First-principles data

Compound; Case; Method; Remark; Quadrupole coupling C_Q of ¹⁷O [MHz]
InGaZnO₄ in the amorphous phase; O atom (bonded to 1 In and 2 Ga at 1.85 to 2.16 Å), defect-free, quenched sample 1; r²SCAN with semicore states; "such values missed their lab check; a learned potential made the glass"; 5.18